| Formula | Space group | Case | Functional | Mean tensile surface stress (τ11 + τ22)/2 [N/m] |
|---|---|---|---|---|
| Ni3P2 | C2/m | (201) surface, ending in Ni over P | r²SCAN | -1.2 |
| orthorhombic Mn2CoAl2B2 | Cmmm, #65 | (110)-oriented surface, Al-terminated, with B beneath | r²SCAN | 2.1 |
| PtSe | R-3m | (10-110) surface, ending in half a plane of Se over Pt | r2SCAN+rVV10 | 0.4 |
| triclinic Eu2Cu(SO4)2(TeO3)2 | P-1, #2 | (010)-oriented surface, O-terminated, with O and EuSO2Te beneath | r²SCAN | 0.0 |
| monoclinic CuC4ONH7Cl | C2/m, #12 | (110)-oriented surface, O-terminated, with H beneath | r2SCAN+rVV10 | 0.0 |
| hcp metallic silver | P6_3/mmc, #194 | (0001)-oriented surface, Ag-terminated, with Ag beneath | r²SCAN | 0.9 |
| β-ReCl4 | P2/c | (010) surface, ending in Cl over Cl | r2SCAN+rVV10 | 0.0 |
| tetragonal NiCu2Zn | P4/mmm, #123 | (111)-oriented surface, NiCu2Zn-terminated, with NiCu2Zn beneath | r²SCAN | 2.1 |